With PBEsol, we obtain for the (11-20) surface of CdZnSSe (space group P3m1) (4.1 Å film) an electron affinity of 3.7 eV.